Simulation summary

formula, case, theory, remark, change in the vacuum energy level from the adsorbate-free to the adsorbate-covered surface [eV]
clean monoclinic HfO2(-111) surface, "adsorbed product of the step HfCl4 → HfCl3* + Cl*, adsorbed at a surface density of 0.76 × 10¹⁴ per cm²", r2SCAN on r2SCAN+rVV10 geometries, the product may have lower forms, 0.84